Calculated properties

Rb3Ta(O2)4 in I-42m by r²SCAN, of the electrons alone, at long wavelengths => refractive index 1.617, Δn 0.012